Calculated properties

rev-vdW-DF2 predicts that the reaction Ni(tmeda)* → Ni* + tmeda* on Ni(111) (tmeda: tetramethylethylenediamine) (remark: DFT didn't follow the whole path) has a Ni-N distance in the transition state (breaking bond) of 2.83 Å, a magnitude of the transition state's imaginary frequency (rigid slab) of 62 cm-1, a net Bader charge on the adsorbate in the transition state of 0.11 e and a zero-point correction to the forward barrier of -0.08 eV. rev-vdW-DF2 gives Ni(CH<sub>3</sub>CH(CH<sub>3</sub>)NC(CH<sub>2</sub>)NCH(CH<sub>3</sub>)CH<sub>3</sub>)* → Ni* + CH<sub>3</sub>CH(CH<sub>3</sub>)NC(CH<sub>2</sub>)NCH(CH<sub>3</sub>)CH<sub>3</sub>* on Ni/Si-terminated NiSi(111) a Ni-N distance in the transition state (breaking bond) of 2.59 Å, a magnitude of the transition state's imaginary frequency (rigid slab) of 56 cm-1, a net Bader charge on the adsorbate in the transition state of -1.51 e and a zero-point correction to the forward barrier of -0.03 eV.